BeCdGe2P4 (I-4), Ge on Cd's site by r²SCAN with HSE06 band edges (remark: further charges may be stable) → emission FWHM at 300 K for hole capture in charge state +1 0.29 eV